Calculated properties

## ordered Sn0.5Si0.5O2 (Ima2)
GGA-PBE results
effective mass of electrons: 0.73 m_e

## Mg2ZrSnO6 (Fm-3m)
mBJ results
effective mass of electrons: 0.41 m_e

## ordered ScGa0.5Al0.5O3 (Cm)
r²SCAN+rVV10 results
effective mass of electrons: 0.53 m_e

## W4S3Se5 (P3m1), +2.25% uniaxial strain along [0001], other dimensions held
LDA results
effective mass of electrons: 0.36 m_e

## ordered Sc0.5In0.5N (C2/m)
LDA results
effective mass of electrons: 0.16 m_e

## Al2AsSb (R3m)
PBE+D3(BJ) results
effective mass of electrons: 0.11 m_e

## ordered Al0.75In0.25N (Cm), +1.5% strain along [010], no Poisson relaxation
mBJ results
effective mass of electrons: 0.29 m_e

## ordered BiSbS1.5Te1.5 (Cm), biaxially strained by -1% in the (010) plane
PBE+D3(BJ) results
effective mass of electrons: 0.17 m_e